Task: estimate the PBEsol result for Ni₇Cd (space group #225) (on the lattice of Ni7Zn) (remark: doubtful).
Answer: magnetic moment 0.37 μ_B/atom

Task: estimate the PBEsol result for CsOsBr₆ (space group #166).
Answer: magnetic moment 0.38 μ_B/atom

Q: What does PBEsol give for LaCrO₄ (space group #88) (spins alternating (001) planes)?
A: The magnetic moment is 0.00 μ_B/atom.

Task: estimate the PBEsol result for CdRhF₆ (space group #148).
Answer: magnetic moment 0.12 μ_B/atom

Task: estimate the PBEsol result for Ce2AgAuSi2 (space group P3m1) (-4.5% uniaxial strain along [1-100]).
Answer: magnetic moment 0.29 μ_B/atom

Task: estimate the PBEsol result for Ba₃Ta₂CrO₉ (space group #164) (-2% uniaxial strain along [0001]).
Answer: magnetic moment 0.13 μ_B/atom

Q: What does HSE06 give for GdH3 (space group P63/mmc) (+2% biaxial strain in the (0001) plane, other dimensions held)?
A: The magnetic moment is 1.75 μ_B/atom.

Q: What does r2SCAN+rVV10 give for Ti₂WMoCo₈ (space group #156) (remark: doubtful)?
A: The magnetic moment is 0.95 μ_B/atom.

Q: What does PBEsol give for VPtAl (space group P63/mmc)?
A: The magnetic moment is 0.06 μ_B/atom.

Task: estimate the optB86b-vdW result for MnBeZn₂S₄ (space group #121).
Answer: magnetic moment 0.62 μ_B/atom

Task: estimate the HSEsol result for GdCu₂ (space group #74) (+1.5% biaxial strain in the (001) plane).
Answer: magnetic moment 2.47 μ_B/atom

Task: estimate the PBEsol result for MoIn₂SbO₈ (space group #65).
Answer: magnetic moment 0.08 μ_B/atom

Q: What does HSE06 give for RuCo₆Ag₃ (space group #156) (+2.4% uniaxial strain along [1-100])?
A: The magnetic moment is 1.43 μ_B/atom.

Q: What does MN12-SX give for TaIrCoZn (space group #216)?
A: The magnetic moment is 0.25 μ_B/atom.

Task: estimate the v2-sregTM result for AgFeS₂ (space group #194).
Answer: magnetic moment 0.25 μ_B/atom

Task: estimate the HSE06+D3(BJ) result for ErTeBr (space group Pmmn) (on the lattice of ErSeBr).
Answer: magnetic moment 1.00 μ_B/atom

Q: What does vdW-DF-C09 give for Fe₂Pt (space group #164) (at 20 GPa)?
A: The magnetic moment is 1.96 μ_B/atom.

Q: What does PBEsol+SOC give for Ni₅Al (space group #123)?
A: The magnetic moment is 0.25 μ_B/atom.

Q: What does r²SCAN give for NdAuAl (space group #189)?
A: The magnetic moment is 1.14 μ_B/atom.

Task: estimate the r²SCAN result for MnBPb (space group #11).
Answer: magnetic moment 1.24 μ_B/atom

Q: What does r²SCAN give for AgTlMnTe2 (space group F222) (at 2 GPa)?
A: The magnetic moment is 0.00 μ_B/atom.

Q: What does PBEsol give for MnPtCuAl (space group #216) (spins tetrahedral)?
A: The magnetic moment is 0.00 μ_B/atom.

Q: What does r²SCAN give for Pd9NiAg2 (space group P4/mmm) (remark: doubtful: the k-mesh, or the interpolation on it, may be too coarse)?
A: The magnetic moment is 0.24 μ_B/atom.

Task: estimate the r²SCAN result for Mn₄Ir₃PtSn₄ (space group #215) (spins tetrahedral).
Answer: magnetic moment 0.00 μ_B/atom